When an O atom (of a hydroxyl; neighbours Ga at 1.83 Å (which has 4 O), Zn at 1.97 Å (4 O); H at 1.003 Å; 1.0 Å from the defect) at interstitial H (charge -1; as a hydroxyl; nearest metals Zn at 2.4 Å, Ga at 2.5 Å, Ga at 2.5 Å, In at 2.7 Å and Zn at 3.2 Å) in amorphous InGaZnO4 is calculated with HSE06 ΔSCF on r2SCAN geometries (remark: a learned potential made the glass; metals trap two of the electrons, and in HSE06 such forms are almost never as stable as charge +1; includes a lasting rearrangement of the glass; without the cell's charged background, about 0.2 eV higher per unit of positive charge), the O 1s binding energy relative to the average for oxygen in the defect-free film is 1.01 eV.

When an O atom (in C8H21HfN2O2; bonded to H and C; accepting 2 H bonds from O, donating an H bond to O) of the adsorbed product of the step O-Hf(NEtMe)3* + glycol → O-Hf(NEtMe)2(OCH2CH2OH)* + HNEtMe (earlier: Hf(NEtMe)4 binds at O-H and loses NEtMe as HNEtMe) on (101) surface of α-cristobalite SiO2 with a single-silanol density of 4.9 nm⁻² (coverage 0.61 × 10¹⁴ cm⁻²) is calculated with r2SCAN ΔSCF on r2SCAN+rVV10 geometries (remark: not checked against measurements; the product may have lower forms), the core-level O 1s binding-energy shift (relative to O bonded to H and C in gaseous glycol, the mean over its unlike such atoms) is 0.20 eV, the initial-state part of the O 1s shift (relative to O bonded to H and C in gaseous glycol, the mean over its unlike such atoms) is 1.59 eV and the final-state (screening) part of the O 1s shift (relative to O bonded to H and C in gaseous glycol, the mean over its unlike such atoms) is -1.39 eV.

We ran r2SCAN ΔSCF on the Ga_Al–H_i pair in corundum (Al2O3) (charge -1, atom: O with 3 Al at 1.83 to 1.94 Å and 1 Ga at 1.95 Å, 2.0 Å from the defect) (remark: such values missed their lab check) and found that its ΔBE(O 1s) vs. defect-free bulk is -0.80 eV, its O 1s BE shift due to initial-state effects, relative to the perfect lattice is -0.58 eV and its final-state term of the O 1s CLS (referenced to the defect-free bulk) is -0.22 eV.

When an O atom (neighbours Ga at 1.82 Å (which has 5 O), Ga at 1.84 Å (4 O), Ga at 1.89 Å (4 O); 3.07 Å from the defect) at an O vacancy (charge +2; the missing O was bonded to 3 Ga; nearest metals Ga at 2.2 Å, Ga at 2.4 Å, Ga at 2.7 Å, Ga at 3.4 Å and Ga at 3.5 Å) in amorphous Ga2O3 is calculated with r2SCAN ΔSCF (remark: not checked against measurements; a learned potential made the glass; without the cell's charged background, about 0.2 eV higher per unit of positive charge), the O 1s binding energy relative to the average for oxygen in the defect-free film is 0.37 eV.

When an O atom (bonded to 1 Si at 1.61 Å and 2 Hf at 2.20 to 2.34 Å; 4.7 Å from the defect's centre; 0.2 Å into the monoclinic HfO2 from the interface) at an O vacancy with 2 La in place of 2 Hf beside it (charge -2; 1.0 Å into the monoclinic HfO2 from the interface) in a stack of monoclinic HfO2(001)/amorphous SiO2 stack is calculated with r2SCAN ΔSCF on HSE06 geometries (remark: atoms' shifts narrowly missed their lab check; one small model of the interface; includes a wider rearrangement of the stack), the O 1s chemical shift relative to the same atom in the absence of the defect is -0.39 eV.

We ran r2SCAN ΔSCF on r2SCAN+rVV10 geometries on an O atom (bonded to O, and to Ta of the surface; one of 2 alike) of intact adsorbed O2 on distorted, bare (100) slab of cubic TaN (coverage 0.65 × 10¹⁴ cm⁻²) (remark: not checked against measurements; the thin slab distorts; the surface is metastable, as it has a lower form; the slab is probably too thin, so it may be 0.4 eV off; at best metastable, as a reacted form is lower) and found that its XPS chemical shift of O 1s vs. O bonded to 2 H in H2O(g) (adsorbate-free surface work function added) is -5.73 eV, its initial-state component of the O 1s XPS chemical shift with respect to O coordinated by 2 H in gaseous H2O, after addition of the adsorbate-free substrate's work function is 0.29 eV and its screening contribution to the O 1s binding energy shift with respect to O bound to 2 H in gaseous H2O, with the work function of the adsorbate-free surface added is -6.02 eV.

When an O atom (in C2H5O; bonded to C, and to 2 Hf of the surface) of reacted EtOH (split into C2H5O (on Hf) and H (on O)) on pristine monoclinic HfO2(001) (coverage 0.95 × 10¹⁴ cm⁻²) is calculated with r2SCAN ΔSCF on r2SCAN+rVV10 geometries (remark: not checked against measurements; the surface is metastable, as it has a lower form; other products may be lower), the core-level O 1s binding-energy shift (relative to O bonded to H and C in gaseous EtOH) is -1.53 eV, the initial-state part of the O 1s shift (relative to O bonded to H and C in gaseous EtOH) is 1.18 eV and the final-state (screening) part of the O 1s shift (relative to O bonded to H and C in gaseous EtOH) is -2.71 eV.

We ran HSE06 ΔSCF on an O atom (bonded to 2 Si at 1.62 Å with an angle of 132°; 5.5 Å into the amorphous SiO2 from the interface) in a stack of (11-20) 4H-SiC with a nitrided SiO2 dielectric (remark: atoms' shifts narrowly missed their lab check; one small model of the interface) and found that its ΔBE(O 1s) vs. the amorphous SiO2 interior mean is 0.04 eV.